{"formula": "C2Fe3Ni3Zn2", "sg": "#69", "xc": "r²SCAN", "mean separation ⟨d⟩ between nickel and its 2 closest neighbors [angstrom]": 1.880}
{"formula": "AgCuIn2S4", "sg": "#82", "xc": "GAM", "formation energy from the elements [eV atom⁻¹]": -0.4}
{"formula": "BGa2NP2", "sg": "#8", "xc": "r2SCAN+D4", "remark": "doubtful: it includes the strain energy of another functional's geometry", "formation energy from the elements [eV atom⁻¹]": -0.4}
{"formula": "MgO3Si", "sg": "#72", "xc": "SevenNet-0 (machine-learned potential)", "elastic-constant Debye temperature TD [K]": 519.5, "measured": "MgO3Si (enstatite, Pbca): Debye temperature 731 K (from elastic constants, from room-temperature mean sound velocity)"}